CuInSn2 (space group R3m)
functional: DFT (r2SCAN)
per-atom electron population of the occupied Sn(5s) states: 1.5
normalized first moment of the occupied Sn 5s projected density of states about E_F: -7.00 eV
per-atom electron population of the occupied Sn(5p) states: 2.6
normalized first moment of the occupied Sn 5p projected density of states about E_F: -3.06 eV